When the H self-interstitial (H_{i}) in CaB5O8(OH)·H2O (space group P21/c) is calculated with DD-RSH-CAM, the E(-/+) - E_VBM is 6.24 eV and the E_CBM - E(-/+) is 3.90 eV.

When the (010) surface of Tm3Ir (space group Pnma) (ending in Tm over TmIr) is calculated with r2SCAN, the surface energy per unit area is 1.11 J/m².

We ran r2SCAN with HSE06 band edges on a S atom occupying a P lattice site (S_{P}) in skutterudite iridium triphosphide and found that its no-phonon line energy for electron trapping by the defect in charge state 0 is 0.52 eV, its Franck–Condon relaxation energy on electron trapping by the 0 charge state is 0.31 eV, its average phonon energy for electron capture in charge state 0 is 29 meV, its lower bound to the Huang-Rhys S factor for electron capture at a centre in charge state 0 is 10.5 and its classical barrier height E_b for radiationless electron capture at defect charge 0 is 0.04 eV.

We ran r2SCAN+rVV10 with HSE06 band edges on Cu in an interstitial position (Cu_{i}) in Au2(SeO3)2(SeO4) (space group Cmc21) (remark: further charges may be stable) and found that its number of unpaired electrons (q = +2) is 1, its number of unpaired electrons (q = +1) is 0.00 and its number of unpaired electrons (q = 0) is 1.

When diffusion of the Ga_{Mg}-Vac_{Mg} complex in rock-salt magnesium oxide (q=-1) is calculated with HSE06, the E_m (3D) is 2.01 eV and the highest transition state energy for dopant hopping is 1.91 eV.

We ran r2SCAN with HSE06 band edges on a Mg antisite on the K site (Mg_{K}) in perovskite potassium magnesium fluoride (space group Pm-3m) and found that its 300 K emission peak width (FWHM) for capture of a VBM hole by the 0 charge state is 0.80 eV.

We ran r2SCAN with HSE06 band edges on interstitial H in AgSnO(AsO4) (space group C2/c) and found that its E(0/+) - E_VBM is 2.25 eV and its E_CBM - E(0/+) is 0.04 eV.

We ran r2SCAN on the (041) surface of Dy2RuB6 (space group Pbam) (ending in B over 2 B) and found that its surface energy per unit area is 2.36 J/m².

When a neutral vacant Ba site (Vac_{Ba}) in 6H-Ba3ZnSb2O9 (Wyckoff position 4f (1/3, 2/3, 0.09), Ba-rich conditions) is calculated with r2SCAN, the ΔE_f is 9.96 eV.

We ran r2SCAN on a dilute Mo dopant in V3GeC (space group Cmcm) (remark: it replaces V) and found that its solution energy at the solubility limit is 0.53 eV and its volume change is 2.6 Å³ per solute atom.

When the BeZnSi2As4(110) surface (space group I-4) (outermost layer ZnSiAs2, subsurface BeSiAs2, from the bulk band edges) is calculated with r2SCAN, the ionization potential is 5.28 eV.

When the (0001) surface of FeNb4S8 (space group P63/mmc) (ending in half a plane of Fe over 4 S) is calculated with r2SCAN, the direction-averaged surface stress (tensile positive) is -0.1 N/m.